First-principles data

optB88-vdW//rev-vdW-DF2 predicts that chd adsorbed on Si/Ti-terminated C54-TiSi2(131) (axes a < b < c) (chd: 1,3-cyclohexadiene) (remark: the same calculation in rev-vdW-DF2 missed its lab check on binding energies) has a Gibbs free energy change on adsorption (harmonic) at 200 °C and 10 Pa of -0.44 eV, a Gibbs free energy change on adsorption (harmonic) at 300 °C and 10 Pa of -0.16 eV and a Gibbs free energy change on adsorption (harmonic) at 400 °C and 10 Pa of 0.11 eV.
optB88-vdW//rev-vdW-DF2 predicts that CH3CH2CH2CH3 adsorbed on Ir(211) (remark: the same calculation in rev-vdW-DF2 missed its lab check on binding energies) has a Gibbs free energy change on adsorption (harmonic) at 200 °C and 10 Pa of 0.33 eV, a Gibbs free energy change on adsorption (harmonic) at 300 °C and 10 Pa of 0.56 eV and a Gibbs free energy change on adsorption (harmonic) at 400 °C and 10 Pa of 0.79 eV.
RPBE//rev-vdW-DF2 predicts that HCN adsorbed on Al-terminated RuAl(100) (remark: the same calculation in rev-vdW-DF2 missed its lab check on binding energies) has a Gibbs free energy change on adsorption (harmonic) at 200 °C and 10 Pa of 0.48 eV, a Gibbs free energy change on adsorption (harmonic) at 300 °C and 10 Pa of 0.75 eV and a Gibbs free energy change on adsorption (harmonic) at 400 °C and 10 Pa of 1.01 eV.
RPBE//rev-vdW-DF2 predicts that NO/CoSi(100) with mixed Co/Si termination (remark: the same calculation in rev-vdW-DF2 missed its lab check on binding energies) has a Gibbs free energy change on adsorption (harmonic) at 200 °C and 10 Pa of -0.89 eV, a Gibbs free energy change on adsorption (harmonic) at 300 °C and 10 Pa of -0.66 eV and a Gibbs free energy change on adsorption (harmonic) at 400 °C and 10 Pa of -0.43 eV.
rev-vdW-DF2 predicts that SiI2(CH3)2 on the (110) surface of molybdenum (remark: this method missed its lab check on binding energies; some starts fell apart, so it may be short-lived) has a Gibbs free energy change on adsorption (harmonic) at 200 °C and 10 Pa of -0.23 eV, a Gibbs free energy change on adsorption (harmonic) at 300 °C and 10 Pa of 0.02 eV and a Gibbs free energy change on adsorption (harmonic) at 400 °C and 10 Pa of 0.27 eV.
optB88-vdW//rev-vdW-DF2 gives N(CH3)3 adsorbed on Ni(111) (remark: the same calculation in rev-vdW-DF2 missed its lab check on binding energies) a Gibbs free energy change on adsorption (harmonic) at 200 °C and 10 Pa of 0.09 eV, a Gibbs free energy change on adsorption (harmonic) at 300 °C and 10 Pa of 0.34 eV and a Gibbs free energy change on adsorption (harmonic) at 400 °C and 10 Pa of 0.59 eV.
r²SCAN+rVV10//rev-vdW-DF2 predicts that SiH3CH3/CoSi2(111) (Si-terminated) (remark: the same calculation in rev-vdW-DF2 missed its lab check on binding energies) has a Gibbs free energy change on adsorption (harmonic) at 200 °C and 10 Pa of 0.77 eV, a Gibbs free energy change on adsorption (harmonic) at 300 °C and 10 Pa of 0.97 eV and a Gibbs free energy change on adsorption (harmonic) at 400 °C and 10 Pa of 1.17 eV.
rev-vdW-DF2 predicts that SiH3N(CH3)2* on Si-terminated TiSi(210) (cell axes b < c < a) (remark: this method missed its lab check on binding energies) has a Gibbs free energy change on adsorption (harmonic) at 200 °C and 10 Pa of -0.19 eV, a Gibbs free energy change on adsorption (harmonic) at 300 °C and 10 Pa of 0.10 eV and a Gibbs free energy change on adsorption (harmonic) at 400 °C and 10 Pa of 0.40 eV.
optB88-vdW//rev-vdW-DF2 gives C2H4/RhAl(110) with mixed Al/Rh termination (remark: the same calculation in rev-vdW-DF2 missed its lab check on binding energies) a Gibbs free energy change on adsorption (harmonic) at 200 °C and 10 Pa of 0.16 eV, a Gibbs free energy change on adsorption (harmonic) at 300 °C and 10 Pa of 0.39 eV and a Gibbs free energy change on adsorption (harmonic) at 400 °C and 10 Pa of 0.62 eV.
r²SCAN+rVV10//rev-vdW-DF2 predicts that SiHI3/Mo3Si(110) (Si-terminated) (remark: the same calculation in rev-vdW-DF2 missed its lab check on binding energies) has a Gibbs free energy change on adsorption (harmonic) at 200 °C and 10 Pa of -0.87 eV, a Gibbs free energy change on adsorption (harmonic) at 300 °C and 10 Pa of -0.60 eV and a Gibbs free energy change on adsorption (harmonic) at 400 °C and 10 Pa of -0.34 eV.
optB88-vdW//rev-vdW-DF2 gives surface-bound MoO2 on (10-11)-oriented hexagonal MoSi2 with silicon termination (remark: the same calculation in rev-vdW-DF2 missed its lab check on binding energies) a Gibbs free energy change on adsorption (harmonic) at 200 °C and 10 Pa of -4.55 eV, a Gibbs free energy change on adsorption (harmonic) at 300 °C and 10 Pa of -4.25 eV and a Gibbs free energy change on adsorption (harmonic) at 400 °C and 10 Pa of -3.95 eV.
optB88-vdW//rev-vdW-DF2 predicts that Al/Ni-terminated NiAl(110) with adsorbed cyclo-C(CHCH3)CHCHCHCH (remark: the same calculation in rev-vdW-DF2 missed its lab check on binding energies) has a Gibbs free energy change on adsorption (harmonic) at 200 °C and 10 Pa of 0.15 eV, a Gibbs free energy change on adsorption (harmonic) at 300 °C and 10 Pa of 0.44 eV and a Gibbs free energy change on adsorption (harmonic) at 400 °C and 10 Pa of 0.73 eV.
RPBE//rev-vdW-DF2 gives CH3N(CH3)CH2CHNCH3/NiSi(111) with mixed Ni/Si termination (remark: the same calculation in rev-vdW-DF2 missed its lab check on binding energies) a Gibbs free energy change on adsorption (harmonic) at 200 °C and 10 Pa of 0.60 eV, a Gibbs free energy change on adsorption (harmonic) at 300 °C and 10 Pa of 0.92 eV and a Gibbs free energy change on adsorption (harmonic) at 400 °C and 10 Pa of 1.25 eV.
r²SCAN+rVV10//rev-vdW-DF2 gives H2O on Ni-terminated delta-Ni2Si(100) (axes b < a < c) (remark: the same calculation in rev-vdW-DF2 missed its lab check on binding energies) a Gibbs free energy change on adsorption (harmonic) at 200 °C and 10 Pa of 0.25 eV, a Gibbs free energy change on adsorption (harmonic) at 300 °C and 10 Pa of 0.45 eV and a Gibbs free energy change on adsorption (harmonic) at 400 °C and 10 Pa of 0.65 eV.
r²SCAN+rVV10//rev-vdW-DF2 predicts that SiFI3/TaSi2(10-12) (Si-terminated) (remark: the same calculation in rev-vdW-DF2 missed its lab check on binding energies) has a Gibbs free energy change on adsorption (harmonic) at 200 °C and 10 Pa of 0.71 eV, a Gibbs free energy change on adsorption (harmonic) at 300 °C and 10 Pa of 0.98 eV and a Gibbs free energy change on adsorption (harmonic) at 400 °C and 10 Pa of 1.24 eV.
RPBE//rev-vdW-DF2 gives atomic Cl adsorbed on Si-terminated MnP-type RhSi(011) (axes b < a < c) (remark: the same calculation in rev-vdW-DF2 missed its lab check on binding energies) a Gibbs free energy change on adsorption (harmonic) at 200 °C and 10 Pa of -2.32 eV, a Gibbs free energy change on adsorption (harmonic) at 300 °C and 10 Pa of -2.12 eV and a Gibbs free energy change on adsorption (harmonic) at 400 °C and 10 Pa of -1.92 eV.
r²SCAN+rVV10//rev-vdW-DF2 gives AlH2(EtCp) adsorbed on Al/Ir-terminated IrAl(110) (remark: the same calculation in rev-vdW-DF2 missed its lab check on binding energies; a bond is so stretched that an adsorbate may be little more than its pieces; a pose with a barely broken bond is lower; some starts fell apart, so it may be short-lived) a Gibbs free energy change on adsorption (harmonic) at 200 °C and 10 Pa of -2.44 eV, a Gibbs free energy change on adsorption (harmonic) at 300 °C and 10 Pa of -2.15 eV and a Gibbs free energy change on adsorption (harmonic) at 400 °C and 10 Pa of -1.87 eV.
rev-vdW-DF2 predicts that SiH2Cl2 on the Si-terminated IrSi(011) surface (axes b < a < c) (remark: this method missed its lab check on binding energies; some starts fell apart, so it may be short-lived) has a Gibbs free energy change on adsorption (harmonic) at 200 °C and 10 Pa of 0.73 eV, a Gibbs free energy change on adsorption (harmonic) at 300 °C and 10 Pa of 0.96 eV and a Gibbs free energy change on adsorption (harmonic) at 400 °C and 10 Pa of 1.19 eV.
r²SCAN+rVV10//rev-vdW-DF2 gives MoO2Br2/β-Mo2N(001) (mixed Mo/N termination) (remark: the same calculation in rev-vdW-DF2 missed its lab check on binding energies) a Gibbs free energy change on adsorption (harmonic) at 200 °C and 10 Pa of -4.63 eV, a Gibbs free energy change on adsorption (harmonic) at 300 °C and 10 Pa of -4.33 eV and a Gibbs free energy change on adsorption (harmonic) at 400 °C and 10 Pa of -4.03 eV.
optB88-vdW//rev-vdW-DF2 gives Al(C2H5)F2/Al3Ta(110) (Al-terminated) (remark: the same calculation in rev-vdW-DF2 missed its lab check on binding energies) a Gibbs free energy change on adsorption (harmonic) at 200 °C and 10 Pa of -0.80 eV, a Gibbs free energy change on adsorption (harmonic) at 300 °C and 10 Pa of -0.52 eV and a Gibbs free energy change on adsorption (harmonic) at 400 °C and 10 Pa of -0.24 eV.
rev-vdW-DF2 gives ScBr3(ads) on the mixed Sc–Si termination of ScSi(010) (unit cell edges c < a < b) (remark: this method missed its lab check on binding energies; the program warned about an electronic state) a Gibbs free energy change on adsorption (harmonic) at 200 °C and 10 Pa of -2.65 eV, a Gibbs free energy change on adsorption (harmonic) at 300 °C and 10 Pa of -2.38 eV and a Gibbs free energy change on adsorption (harmonic) at 400 °C and 10 Pa of -2.10 eV.
rev-vdW-DF2 predicts that CH3C(O)CHO on the (111) surface of copper (remark: this method missed its lab check on binding energies) has a Gibbs free energy change on adsorption (harmonic) at 200 °C and 10 Pa of 0.31 eV, a Gibbs free energy change on adsorption (harmonic) at 300 °C and 10 Pa of 0.60 eV and a Gibbs free energy change on adsorption (harmonic) at 400 °C and 10 Pa of 0.89 eV.
r²SCAN+rVV10//rev-vdW-DF2 gives BH2OH on the (0001) surface of ruthenium (remark: the same calculation in rev-vdW-DF2 missed its lab check on binding energies) a Gibbs free energy change on adsorption (harmonic) at 200 °C and 10 Pa of -1.28 eV, a Gibbs free energy change on adsorption (harmonic) at 300 °C and 10 Pa of -1.01 eV and a Gibbs free energy change on adsorption (harmonic) at 400 °C and 10 Pa of -0.75 eV.
rev-vdW-DF2 gives the cyclo-CH(CH2CH3)CH2CH2CH2CH2 adsorption structure on Co(0001) (remark: this method missed its lab check on binding energies) a Gibbs free energy change on adsorption (harmonic) at 200 °C and 10 Pa of 0.49 eV, a Gibbs free energy change on adsorption (harmonic) at 300 °C and 10 Pa of 0.75 eV and a Gibbs free energy change on adsorption (harmonic) at 400 °C and 10 Pa of 1.00 eV.
r²SCAN+rVV10//rev-vdW-DF2 gives WOCl(ads) on Si-terminated WSi2(112), tetragonal phase (remark: the same calculation in rev-vdW-DF2 missed its lab check on binding energies) a Gibbs free energy change on adsorption (harmonic) at 200 °C and 10 Pa of -4.79 eV, a Gibbs free energy change on adsorption (harmonic) at 300 °C and 10 Pa of -4.49 eV and a Gibbs free energy change on adsorption (harmonic) at 400 °C and 10 Pa of -4.19 eV.
optB88-vdW//rev-vdW-DF2 predicts that SiClF3 on the Si-terminated PtSi(011) surface (axes b < a < c) (remark: the same calculation in rev-vdW-DF2 missed its lab check on binding energies) has a Gibbs free energy change on adsorption (harmonic) at 200 °C and 10 Pa of 0.80 eV, a Gibbs free energy change on adsorption (harmonic) at 300 °C and 10 Pa of 1.02 eV and a Gibbs free energy change on adsorption (harmonic) at 400 °C and 10 Pa of 1.24 eV.
optB88-vdW//rev-vdW-DF2 gives NbI4 adsorbed on Si-terminated NbSi2(10-12) (remark: the same calculation in rev-vdW-DF2 missed its lab check on binding energies; the surface itself rearranges) a Gibbs free energy change on adsorption (harmonic) at 200 °C and 10 Pa of -2.42 eV, a Gibbs free energy change on adsorption (harmonic) at 300 °C and 10 Pa of -2.13 eV and a Gibbs free energy change on adsorption (harmonic) at 400 °C and 10 Pa of -1.83 eV.
rev-vdW-DF2 gives Al/Sc-terminated Al3Sc(111) with adsorbed cyclo-C(CH2)CHCHCHCH (remark: this method missed its lab check on binding energies) a Gibbs free energy change on adsorption (harmonic) at 200 °C and 10 Pa of -1.11 eV, a Gibbs free energy change on adsorption (harmonic) at 300 °C and 10 Pa of -0.83 eV and a Gibbs free energy change on adsorption (harmonic) at 400 °C and 10 Pa of -0.56 eV.
r²SCAN+rVV10//rev-vdW-DF2 predicts that CH3C(NH)NH2 adsorbed on Al/Co-terminated CoAl(110) (remark: the same calculation in rev-vdW-DF2 missed its lab check on binding energies; the slab's lower magnetic state isn't used) has a Gibbs free energy change on adsorption (harmonic) at 200 °C and 10 Pa of -0.64 eV, a Gibbs free energy change on adsorption (harmonic) at 300 °C and 10 Pa of -0.33 eV and a Gibbs free energy change on adsorption (harmonic) at 400 °C and 10 Pa of -0.03 eV.
optB88-vdW//rev-vdW-DF2 predicts that C2H6/NiSi2(111) (Si-terminated) (remark: the same calculation in rev-vdW-DF2 missed its lab check on binding energies) has a Gibbs free energy change on adsorption (harmonic) at 200 °C and 10 Pa of 0.69 eV, a Gibbs free energy change on adsorption (harmonic) at 300 °C and 10 Pa of 0.87 eV and a Gibbs free energy change on adsorption (harmonic) at 400 °C and 10 Pa of 1.05 eV.
RPBE//rev-vdW-DF2 gives Si3H8 adsorbed on Ru/Si-terminated CsCl-type RuSi(110) (remark: the same calculation in rev-vdW-DF2 missed its lab check on binding energies; an adsorbate has partly split) a Gibbs free energy change on adsorption (harmonic) at 200 °C and 10 Pa of -0.84 eV, a Gibbs free energy change on adsorption (harmonic) at 300 °C and 10 Pa of -0.52 eV and a Gibbs free energy change on adsorption (harmonic) at 400 °C and 10 Pa of -0.22 eV.
RPBE//rev-vdW-DF2 gives Cu(dmap)2 adsorbed on Al-terminated θ-CuAl2(001) (dmap: 1-dimethylamino-2-propoxide) (remark: the same calculation in rev-vdW-DF2 missed its lab check on binding energies) a Gibbs free energy change on adsorption (harmonic) at 200 °C and 10 Pa of -1.15 eV, a Gibbs free energy change on adsorption (harmonic) at 300 °C and 10 Pa of -0.85 eV and a Gibbs free energy change on adsorption (harmonic) at 400 °C and 10 Pa of -0.54 eV.